Simulation summary

We ran collision-limit rate theory on CCSD(T)//ωB97X-D3(BJ) on the vapor-phase ligand metathesis of HfCl4 with BH3 giving HfHCl3 and BH2Cl (remark: not checked against measurements; no saddle was found, and the real rate may be far lower) and found that its log10 of an upper bound on the rate constant in cm³ molecule⁻¹ s⁻¹ (100 °C, high-pressure limit) is -22.4, its log10 of an upper bound on the rate constant in cm³ molecule⁻¹ s⁻¹ (200 °C, high-pressure limit) is -19.2, its log10 of an upper bound on the rate constant in cm³ molecule⁻¹ s⁻¹ (300 °C, high-pressure limit) is -17.2 and its log10 of an upper bound on the rate constant in cm³ molecule⁻¹ s⁻¹ (400 °C, high-pressure limit) is -15.8.
When interstitial B at the Si-terminated CoSi2(111)/N-terminated WC-type TaN(0001) coincidence interface (1 solute per 0.86 nm², 7:12 surface unit cell match, twist angle 10.9°, TaN strain -2.2% and -2.2%) is calculated with PBEsol (remark: not checked against measurements; an idealized interface, with no sites tried inside the TaN; a lower structure may exist; the clean interface may be only metastable), the segregation energy from an interstitial site in bulk CoSi2 (negative if bound) (most stable site) is -2.80 eV.
We ran r2SCAN on an O atom (bonded to 1 Ga and 3 Zn; 3.10 Å from the defect) at an O vacancy holding two H (charge 0; as two H on metals; the missing O was bonded to 1 Ga and 3 Zn; nearest metals Zn at 2.0 Å, Zn at 2.1 Å, Ga at 2.6 Å, Zn at 2.8 Å and Zn at 3.3 Å) in amorphous In-Ga-Zn oxide (In:Ga:Zn = 1:3:6) (remark: not checked against measurements; a learned potential made the glass; with the core hole its sign may differ) and found that its initial-state O 1s binding-energy shift (relative to its element's mean in the defect-free film) is 0.16 eV and its initial-state O 1s binding-energy shift (relative to the same atom without the defect) is 0.08 eV.
We ran PBEsol on HSE06 geometries on B on C's site next to a vacancy of C in 4H-SiC (space group P63mc) (4H polytype, charge 0, spin 1/2, on the quasi-cubic site of C and the quasi-cubic site of C, about C1 symmetry, nucleus: C with 4 Si at 1.85 to 1.89 Å, 1.85 Å from the atom with the most spin) and found that its isotropic ¹³C hyperfine coupling a is 24.1 MHz, its axial ¹³C hyperfine coupling b (A∥ = a + 2b) is 3.43 MHz and its net spin on the atom (in its Voronoi cell) is 0.038 electrons.